1. scandium cobalt carbide (ScCo3C) (space group Pm-3m, No. 221), no spin: DFT (r2SCAN) E_form -0.1 eV/atom
2. cesium nickel aluminum oxide (Cs3NiAlO5) (space group Cmcm, No. 63): r2SCAN+U E_form -1.8 eV/atom
3. sodium iron fluoride (NaFeF6) (space group P4_2nm, No. 102): r2SCAN+U E_form -2.2 eV/atom
4. cobalt iron aluminum oxide (Co3Fe4AlO12) (space group R3c, No. 161): r2SCAN+U E_form -1.7 eV/atom
5. manganese antimony telluride (space group R-3m, No. 166): DFT (r2SCAN) E_form -0.2 eV/atom
6. strontium manganese gallium oxide (Sr2MnGaO5) (space group Cmc2_1, No. 36): DFT (r2SCAN) E_form -2.6 eV/atom
7. beryllium aluminum carbide (BeAl2C2) (space group R-3m, No. 166): DFT (r2SCAN) E_form -0.2 eV/atom
8. intermetallic GdMgCo4 (space group F-43m, No. 216): DFT (r2SCAN) E_form -0.1 eV/atom
9. intermetallic Ta5Ni4Os3 (space group P4/mmm, No. 123): DFT (r2SCAN) E_form -0.3 eV/atom
10. BaSnWN4 (space group I-4): hybrid DFT (HSE06) E_form -0.3 eV/atom
11. HN2O7S5 (space group P-1, No. 2): r2SCAN+D4 E_form -0.7 eV/atom
12. cesium neptunium oxide (CsNpO4) (space group P4/mmm, No. 123): DFT (PBE) E_form -2.5 eV/atom
13. strontium aluminum hydride (SrAl2H2) (space group P-3m1, No. 164): DFT (r2SCAN) E_form -0.4 eV/atom
14. uranium ruthenium antimonide (URuSb) (space group P-62m, No. 189): DFT (PBE) E_form -0.3 eV/atom
15. sodium lanthanum cobalt oxide (NaLa2CoO6) (space group P2_1/c, No. 14): DFT (PBE) E_form -2.2 eV/atom
16. Cl13P (space group I-4, No. 82): r2SCAN+D4 E_form -0.4 eV/atom